Computed values

When Be on B's site next to Si on B's site in BN (F-43m) (charge 0, Cs symmetry) is calculated with r²SCAN, the average Si–N bond length over 4 bonds to the defect Si is 1.677 Å, the average Be–N bond length over 4 bonds to the defect Be is 1.645 Å and the total magnetic moment (spin contribution) is 0 Bohr magnetons.
When Sc on Al's site next to Si on Al's site in wurtzite AlN (P63mc) (charge +1, C1 symmetry) is calculated with RPBE at r²SCAN's lattice, the average Si–N bond length over 4 bonds to the defect Si is 1.774 Å.